Calculations on SrGeBi (space group Cmcm, orthorhombic) with r2SCAN+rVV10 yield a Sr 4d contribution to N(EF) in states per eV per Sr atom of 0.29, a Ge 4s contribution to N(EF) in states per eV per Ge atom of 0.034, a Ge 4p contribution to N(EF) in states per eV per Ge atom of 0.35, a Bi 6s contribution to N(EF) in states per eV per Bi atom of 0.040 and a Bi 6p contribution to N(EF) in states per eV per Bi atom of 0.41.

With r2SCAN+rVV10, we obtain for Sr₂CuO₂IBr (space group I4mm, tetragonal) a formation enthalpy of -2.12 eV per atom.

Calculations on Y₂TiNi₃Ge₄ (space group P-4m2, tetragonal) with r2SCAN yield a formation enthalpy of -0.72 eV per atom.

Calculations on Yb₇Ni₄InGe₁₂ (space group P4/m, tetragonal) with r2SCAN yield a mean Bader effective charge QB of Yb of 1.39 e, a mean Bader effective charge QB of Ni of -0.46 e, a mean Bader effective charge QB of In of -0.46 e and a mean Bader effective charge QB of Ge of -0.62 e.

Calculations on RhPt₉Ga₂ (space group P4/mmm, tetragonal) with r2SCAN yield a density of states at the Fermi level with spin-orbit coupling of 0.86 per eV per atom.

With r2SCAN+rVV10, we obtain for (NH₄)₂Cd₃(SO₄)₃(OH)₂·2H₂O (space group Cmc2₁, orthorhombic) an effective mass of electrons along the crystallographic c axis of 0.50 m₀, a b-axis electron effective mass of 0.52 m₀ and an effective mass of electrons along the crystallographic a axis of 0.65 m₀.

Calculations on Cs2LiNiBr6 (space group P-3m1) with r2SCAN+U+rVV10 yield a cell volume per atom of 29.6 A^3/atom.

With r2SCAN, we obtain for Fe₅IrPt₂ (space group I4/mmm, tetragonal) a cell volume per atom of 13.5 A^3/atom.